Compound & Symmetry & System & Functional & Electron affinity [eV] & lab value \\
\hline
quartz (silicon(IV) oxide) & P3$_{1}$21 & (0001) facet, 9.1 Å thin film & DFT (PBEsol) & 4.69 & SiO2 (phase not stated): electron affinity = 0.9 eV \\
barium monotelluride & - & (110)-cut slab, ≈10 Å thick, Ba → Pb substitution at the outermost Ba sites & DFT (PBEsol) & 4.54 & - \\